According to r²SCAN+rVV10 shifted to the HSE06 gap, monoclinic GaHTe in Cm, no. 8 has a refractive index at 589 nm normal to the ab plane of 2.70, a refractive index along the b axis at 589 nm of 2.99 and an index of refraction along a at a wavelength of 589 nm of 2.99. At the r²SCAN shifted to the HSE06 gap level, Cs2TcF7 in C2/c shows a refractive index at 589 nm for light polarized at 3° to a of 1.58, a refractive index along the b axis at 589 nm of 1.63 and a refractive index at 589 nm nearly normal to the ab plane of 1.63. According to r²SCAN+rVV10 shifted to the HSE06 gap, C8H8CuN4NaO2Se4 in P21/c has a refractive index at 589 nm for light polarized at 18° to a of 1.67, a refractive index along the b axis at 589 nm of 2.46 and a refractive index n for 589 nm light polarised at 21° to the c axis of 2.59. At the r²SCAN+U shifted to the HSE06 gap level, tetragonal Sm2Mo2O7 in I4_1/a, no. 88 shows a n_o(589 nm) of 2.33 and a real part of the refractive index for E ∥ c at 589 nm of 2.35. At the r²SCAN shifted to the HSE06 gap level, Rb2CoPu3O12 in R-3m shows a n_o(589 nm) of 2.47 and a real part of the refractive index for E ∥ c at 589 nm of 2.50. At the r²SCAN+rVV10 shifted to the HSE06 gap level, monoclinic Ba2GdCl7 in P2_1/c, no. 14 shows a refractive index at 589 nm for light polarized at 20° to a of 1.75, a refractive index along the b axis at 589 nm of 1.77 and a refractive index n for 589 nm light polarised at 20° to the c axis of 1.77. According to r²SCAN+rVV10 shifted to the HSE06 gap, monoclinic PdGa2Br6Cl2 in C2/m, no. 12 has a refractive index n for 589 nm light polarised at 36° to the c axis of 1.88, a refractive index along the b axis at 589 nm of 2.06 and a refractive index at 589 nm for light polarized at 39° to a of 2.22. At the r²SCAN shifted to the HSE06 gap level, SnNb2O6 in C2/c shows a refractive index n for 589 nm light polarised at 35° to the c axis of 2.48, a refractive index along the b axis at 589 nm of 2.55 and a refractive index at 589 nm for light polarized at 37° to a of 2.81. At the r²SCAN+rVV10 shifted to the HSE06 gap level, monoclinic C5H7N9 in Pc, no. 7 shows a refractive index n for 589 nm light polarised at 28° to the c axis of 1.47, a refractive index along the b axis at 589 nm of 1.85 and a refractive index at 589 nm for light polarized at 42° to a of 1.95. According to r²SCAN+rVV10 shifted to the HSE06 gap, triclinic C15H10ClN3O5 in P-1, no. 2 has a refractive index at 589 nm for light polarized at 49° to b of 1.61, a refractive index at 589 nm for light polarized at 40° to a of 2.14 and a refractive index n for 589 nm light polarised at 25° to the c axis of 2.40. According to r²SCAN+rVV10 shifted to the HSE06 gap, tetragonal Ca3BiP in P4/mbm, no. 127 has a n_o(589 nm) of 3.91 and a real part of the refractive index for E ∥ c at 589 nm of 4.09. At the r²SCAN shifted to the HSE06 gap level, 3R-copper indium oxide shows a n_o(589 nm) of 2.21 and a real part of the refractive index for E ∥ c at 589 nm of 2.01. According to r²SCAN+U shifted to the HSE06 gap, monoclinic KBeCrO3 in P2_1/m, no. 11 has a refractive index n for 589 nm light polarised at 25° to the c axis of 1.72, a refractive index at 589 nm for light polarized at 47° to a of 1.85 and a refractive index along the b axis at 589 nm of 1.86. At the r²SCAN+rVV10 shifted to the HSE06 gap level, rhombohedral BaCdAsI in R-3m, no. 166 shows a n_o(589 nm) of 3.05 and a real part of the refractive index for E ∥ c at 589 nm of 2.88. According to r²SCAN shifted to the HSE06 gap, tetragonal Am2ReO5 in I4/m, no. 87 has a n_o(589 nm) of 3.41 and a real part of the refractive index for E ∥ c at 589 nm of 3.59. According to r²SCAN+rVV10 shifted to the HSE06 gap, C28H14F10N4 in P-1 has a refractive index at 589 nm for light polarized at 25° to a of 1.49, a refractive index at 589 nm for light polarized at 51° to b of 1.87 and a refractive index n for 589 nm light polarised at 39° to the c axis of 2.54. At the r²SCAN shifted to the HSE06 gap level, trigonal Ac3NpP2N8 in P-3m1, no. 164 shows a n_o(589 nm) of 2.88 and a real part of the refractive index for E ∥ c at 589 nm of 2.76. At the r²SCAN+rVV10 shifted to the HSE06 gap level, hexagonal Cs2Pd3S4 in P6_3/mmc, no. 194 shows a n_o(589 nm) of 2.70 and a real part of the refractive index for E ∥ c at 589 nm of 2.80. At the r²SCAN+U+rVV10 shifted to the HSE06 gap level, NaV5Br12 in P1 shows a refractive index n for 589 nm light polarised nearly perpendicular to (010) of 1.86, a refractive index at 589 nm nearly normal to the ab plane of 1.94 and a refractive index at 589 nm for light polarized at 3° to a of 1.95. At the r²SCAN shifted to the HSE06 gap level, AlH3 in Cmcm shows an index of refraction along a at a wavelength of 589 nm of 1.91, a refractive index along the b axis at 589 nm of 1.90 and a real part of the refractive index for E ∥ c at 589 nm of 1.91. At the r²SCAN+U shifted to the HSE06 gap level, triclinic CaV2(P2O7)2 in P-1, no. 2 shows a refractive index at 589 nm for light polarized at 40° to b of 1.68, a refractive index at 589 nm for light polarized at 52° to a of 1.72 and a refractive index n for 589 nm light polarised at 47° to the c axis of 1.76. At the r²SCAN shifted to the HSE06 gap level, hexagonal Sm3NiGaS7 in P6_3, no. 173 shows a n_o(589 nm) of 2.60 and a real part of the refractive index for E ∥ c at 589 nm of 2.66. At the r²SCAN+U shifted to the HSE06 gap level, U3O8 in Cmcm shows an index of refraction along a at a wavelength of 589 nm of 2.21, a refractive index along the b axis at 589 nm of 2.33 and a real part of the refractive index for E ∥ c at 589 nm of 2.23. At the r²SCAN+rVV10 shifted to the HSE06 gap level, C4H5N3O2 in P21/c shows a refractive index at 589 nm for light polarized at 36° to a of 1.45, a refractive index along the b axis at 589 nm of 1.77 and a refractive index n for 589 nm light polarised at 48° to the c axis of 1.83. According to r²SCAN+rVV10 shifted to the HSE06 gap, tetragonal Tl2SeBr2Cl4 in I4/m, no. 87 has a n_o(589 nm) of 2.53 and a real part of the refractive index for E ∥ c at 589 nm of 2.81. According to r²SCAN shifted to the HSE06 gap + spin-orbit coupling, triclinic Bi7ScTi6O24 in P1, no. 1 has a refractive index at 589 nm for light polarized at 12° to b of 2.45, a refractive index n for 589 nm light polarised at 21° to the c axis of 2.47 and a refractive index at 589 nm for light polarized at 5° to a of 2.51. At the r²SCAN+rVV10 shifted to the HSE06 gap level, rhombohedral magnesium telluride in R3m, no. 160 shows a n_o(589 nm) of 2.41 and a real part of the refractive index for E ∥ c at 589 nm of 2.42. According to r²SCAN+rVV10 shifted to the HSE06 gap, Hg3Sb2Br2 in P-1 has a refractive index at 589 nm for light polarized at 3° to b of 3.09, a refractive index at 589 nm for light polarized at 45° to a of 3.37 and a refractive index n for 589 nm light polarised at 33° to the c axis of 3.70. According to r²SCAN shifted to the HSE06 gap, Li2CuO2F in C2/m has a refractive index n at 589 nm for polarisation normal to (100) of 1.66, a real part of the refractive index for E ∥ c at 589 nm of 2.26 and a refractive index along the b axis at 589 nm of 2.52. According to r²SCAN shifted to the HSE06 gap, monoclinic KNaCuP in P2_1/m, no. 11 has a refractive index at 589 nm for light polarized at 30° to a of 2.48, a refractive index n for 589 nm light polarised at 45° to the c axis of 2.91 and a refractive index along the b axis at 589 nm of 4.58. According to r²SCAN shifted to the HSE06 gap, trigonal CoRhIO6 in P-31c, no. 163 has a n_o(589 nm) of 2.62 and a real part of the refractive index for E ∥ c at 589 nm of 2.29. At the r²SCAN+rVV10 shifted to the HSE06 gap level, rhombohedral Na2TbInCl6 in R3, no. 146 shows a n_o(589 nm) of 1.84 and a real part of the refractive index for E ∥ c at 589 nm of 1.83.